amorphous gallium zinc oxide with an atomic Ga:Zn ratio of 1:1, Zn atom (bonded to 4 O; 3.58 Å from the defect) at an O vacancy holding two H (charge 0; as two H on metals; the missing O was bonded to 2 Ga and 1 Zn; nearest metals Ga at 1.7 Å, Ga at 2.9 Å, Ga at 3.1 Å, Zn at 3.6 Å and Ga at 3.7 Å) by r2SCAN (remark: such values missed their lab check; a learned potential made the glass; includes a lasting rearrangement of the glass) → ⁶⁷Zn C_Q 11.0 MHz, asymmetry parameter η of the electric field gradient tensor 0.34
gaseous ReOF5, name: pentafluorooxorhenium by CCSD(T)//ωB97X-D3(BJ) (remark: not checked against measurements) → IP_vert 14.76 eV, adiabatic ionisation potential (AIP) 12.99 eV, E(neutral) − E(anion) with both at the neutral equilibrium geometry 4.14 eV, electron affinity (adiabatic) 4.59 eV
monoclinic hafnia [P21/c], niobium substitutional on hafnium next to interstitial hydrogen (Nb_Hf–H_i), net magnetization 0 μB (q = +2), 1 μB (q = +1), metastable geometry for q = +1 by HISS (remark: the pair isn't bound at some charges; the host also self-traps holes; such values missed their lab check) → luminescence band width at 0 K for capture of a hole by the defect with charge +1 0.60 eV
monoclinic zirconium dioxide [P21/c], tungsten substitutional on zirconium (WZr) by r2SCAN with HSE06 band edges (remark: spin-orbit coupling matters here, and is left out; less sure for a partly filled d or f shell; a charge may not be stable; an unsure finite-size correction; the host's gap may be too narrow) → ε(−3/−4) − E_v 5.21 eV, E_c − ε(−3/−4) 0.00 eV
diamond cubic silicon [Fd-3m], arsenic at a substitutional site next to a silicon self-interstitial (As_Si–Si_i), total magnetic moment 0 μB for q = +3 and 1 μB for q = +2 by r2SCAN (remark: one charge is never the lowest (negative U); the pair isn't bound at some charges; one charge would lose its carrier to a band; such values missed their lab check) → relaxation energy in charge state +3, from the equilibrium geometry of charge state +2 0.33 eV, mean number of phonons emitted (Huang–Rhys factor) on relaxing in charge state +3 from the charge +2 geometry 16, effective vibrational quantum ħΩ at charge +3 along the generalized coordinate Q between charge states +3 and +2 20 meV, relaxation energy in charge state +2, from the equilibrium geometry of charge state +3 0.21 eV, mean number of phonons emitted (Huang–Rhys factor) on relaxing in charge state +2 from the charge +3 geometry 10, effective vibrational quantum ħΩ at charge +2 along the generalized coordinate Q between charge states +3 and +2 20 meV
the reaction Si2H6* → SiH3SiH2* + H* on Si-terminated Mo3Si(110) precovered with 8.9 Si per nm², 1.35 nm² cell by RPBE//rev-vdW-DF2 (remark: the reactant is unbound in this method, so this means little) → E_a from the adsorbed reactant 0.50 eV
zinc-blende gallium antimonide [F-43m], titanium substitutional on gallium (TiGa), lowest-energy configuration for each charge state by HSE06 (remark: not checked against measurements) → principal value of the isotropic elastic dipole tensor, P, for q = -1 and E_F = E_VBM (positive = expansive) 3.2 eV
HCOOH/Rh(111) (methylcyclopentadienyl precoverage 1.9 nm⁻²), 1.57 nm² surface supercell by r2SCAN+rVV10//rev-vdW-DF2 (remark: the same calculation in rev-vdW-DF2 missed its lab check on clean surfaces; the slab's lower magnetic state isn't used) → ΔE_ads (negative for stable adsorption) -0.80 eV
zinc-blende Si0.5Ge0.5 [F-43m], iron substitutional on silicon (FeSi), an ordered alloy, charge -2, spin 2, about Td symmetry, nucleus: Ge with 4 Si at 2.39 to 2.40 Å, 9.92 Å from the atom with the most spin, mean of 12 alike by PBEsol on HSE06 geometries (remark: a mean over unlike nuclei or directions) → Voronoi atomic spin population ρ 0.002 electrons
YAG (Y3Al5O12) [Ia-3d], Ce on Al's site, on the 16a site with 6 O neighbours at a mean 1.92 Å by DD-RSH-CAM (remark: not checked against measurements) → most positive thermodynamically stable charge state 1 e
gaseous Ru(allyl)I(CO), name: (allyl)(carbonyl)iodoruthenium by binary-encounter-Bethe (BEB) theory on G0W0 levels//ωB97X-D3(BJ) (remark: not checked against measurements) → total electron impact ionisation cross-section at 70 eV 22.6 Å², total electron impact ionisation cross-section at 100 eV 21.7 Å², total electron impact ionisation cross-section at 200 eV 17.1 Å², total electron impact ionisation cross-section at 500 eV 10.0 Å², total electron impact ionisation cross-section at 1000 eV 6.06 Å²
clean Mo(110), band of the symmetric Mo-F stretch of F bonded to three Mo (one mode per cell) at the reacting site after the step WF6 → WF5* + F*, 1.1 nm² supercell by rev-vdW-DF2 (remark: not checked against measurements; the product may have lower forms) → infrared intensity per cell for polarization perpendicular to the surface 1.9 km/mol